DFT results

In2TeO6 (space group No. 150) by r2SCAN => largest electro-optic tensor element rij 0.53 pm/V, maximum electro-optic figure of merit n³r 4.20 pm/V, largest electro-optic n³r normalised to the permittivity along the field 0.37 pm/V
ordered CuInSe0.5S1.5 (space group No. 5), calculated at 300 K by r2SCAN => a-axis κph within one 100 nm crystallite 2.9 W m⁻¹ K⁻¹, intragranular κ_lat along the b axis (grain size 100 nm) 2.5 W m⁻¹ K⁻¹, phonon thermal conductivity in the c direction inside one 100 nm grain 2.7 W m⁻¹ K⁻¹